compound, space group, functional, remark, net spin moment [μB per atom]
cotunnite-type TiO2, Pnma, r²SCAN, -, 0.00
SnHgCuAgS₄, I-4, HSE06, -, 0.00
Mn₇Ti₅, P-3m1, r²SCAN, -, 0.63
KZrVF7, Pnna, r²SCAN+U, the magnetic order is undecided, 0.30
Ni₂MgF₆, P4₂/mnm, r²SCAN+U, -, 0.00
TiV2O7, Pa-3, PBEsol, -, 0.00
CrWV₂, F-43m, r²SCAN, -, 0.00
GaY₂Te, R-3m, HSE06, -, 0.00
Sc2Al3, Fdd2, r²SCAN, -, 0.00
V₂ScYO₈, I-4m2, r²SCAN, -, 0.00
Ho4GaSe3, Pm-3m, r²SCAN+rVV10, 4f moments left out, 0.00
Bi₂Pd₃S₂, I2₁3, r²SCAN+rVV10, -, 0.00
Tb4GeSi3, Pmm2, r²SCAN, 4f moments left out, 0.00
cubic K2TeCl6, Fm-3m, r²SCAN+rVV10, -, 0.00
SrZnBi2, Cmcm, r²SCAN+rVV10, -, 0.00
CsCl-type FeTi, -, r²SCAN, -, 0.00
IrHf₃, I-42m, r²SCAN+rVV10, the magnetic order is undecided, 0.04
Al₃TiC₃, P6₃/mmc, r²SCAN, -, 0.00
NaSi₂N₃, Cmc2₁, r²SCAN, -, 0.00
Pt₃NiSi₄, Pm, r²SCAN, -, 0.00
Al₅Ta, P4/nmm, rev-vdW-DF2, -, 0.00
Mg4ZnO5, C2/m, r²SCAN, -, 0.00
Hf4CO, P-3m1, r²SCAN+rVV10, -, 0.00
In₄Zr₅, P6₃/mcm, PBEsol, -, 0.00